Computed values

## MgNiCuSn (F-43m)
BEEF-vdW results
formation energy: -0.17 eV per atom

## In3Sc6PN2 (C2/m)
r2SCAN results
formation energy: -1.23 eV per atom

## ordered Sr0.8Ca0.2Te (I4/mmm)
r2SCAN+SOC results
formation energy: -2.00 eV per atom

## WZr2N3 (P-3m1)
HSE06 results
remark: doubtful: it includes the strain energy of another functional's geometry
formation energy: -1.13 eV per atom

## ordered SnS1.5Se0.5 (Pmn21)
r2SCAN+D3(BJ) results
formation energy: -0.55 eV per atom

## ε-SnCu3 (Pmmn)
vdW-DF2 results
remark: doubtful: it relaxed to a cell whose proportions differ from the given one's by over 8%
formation energy: 0.11 eV per atom
experiment: formation enthalpy -32.8 kJ/mol (orthorhombic Cu3Ti type)

## ordered In0.5Ga0.5P0.25Sb0.75 (R3m)
MACE-MPA-0 (machine-learned potential) results
formation energy: -0.15 eV per atom

## Ga4SiO4 (I-4)
r2SCAN results
formation energy: -1.33 eV per atom

## NaRb2P (P63/mmc)
r2SCAN results
formation energy: -0.36 eV per atom

## PbGe2Si2 (R3m)
HSE06 results
formation energy: 0.24 eV per atom

## AlAuHf (F-43m)
OFR2 results
formation energy: -0.58 eV per atom

## InAu2PdSb (P3m1)
MS-PBEl results
formation energy: -0.19 eV per atom

## TiNb3CN3 (P4mm)
BEEF-vdW results
remark: doubtful: it includes the strain energy of another functional's geometry
formation energy: -1.01 eV per atom

## RuV (Cmmm)
RPA@r2SCAN results
remark: doubtful: it includes the strain energy of another functional's geometry
formation energy: -0.28 eV per atom

## HfLuGe4 (Pm)
PBEsol results
remark: doubtful: it relaxed to a cell whose proportions differ from the given one's by over 8%
formation energy: -0.61 eV per atom

## HfFe4Au (F-43m)
PBEsol results
formation energy: -0.21 eV per atom

## Ti2SiGe3 (Amm2)
r2SCAN results
formation energy: -0.22 eV per atom

## Mg2CdZnO4 (P-4m2)
PBEsol+D3(BJ) results
remark: doubtful: it includes the strain energy of another functional's geometry
formation energy: -1.94 eV per atom

## Zn2CdO3 (Cmc21)
PBEsol results
formation energy: -1.32 eV per atom

## C4SiGe5 (Cm)
PBEsol results
formation energy: 0.54 eV per atom

## WSi (P213)
HSE06 results
formation energy: -0.19 eV per atom

## TiGe2O6 (P-31m)
PBEsol results
formation energy: -2.15 eV per atom

## Al3NiRu2 (Cmmm)
r2SCAN results
formation energy: -0.78 eV per atom

## Mo2WC3 (Amm2)
mBEEF results
remark: doubtful: it includes the strain energy of another functional's geometry
formation energy: -0.10 eV per atom

## half-Heusler IrTiAs
PBEsol results
formation energy: -0.84 eV per atom

## Ga5PtZr (P4/mmm)
LDA results
formation energy: -0.52 eV per atom

## RbBrF2 (P63/mmc)
LDA results
formation energy: -2.00 eV per atom

## Zr2GaN (R3m)
HSE06 results
remark: doubtful: it includes the strain energy of another functional's geometry
formation energy: -1.23 eV per atom

## Al2PtTi (Fm-3m)
PBEsol results
formation energy: -0.62 eV per atom

## ordered Ge0.875Si0.125 (P-43m)
PET-OMat-S (machine-learned potential) results
formation energy: 0.01 eV per atom

## ScKSSe (P3m1)
mBEEF results
formation energy: -1.78 eV per atom

## Al3Ni8C (P422)
PET-OMat-S (machine-learned potential) results
formation energy: -0.04 eV per atom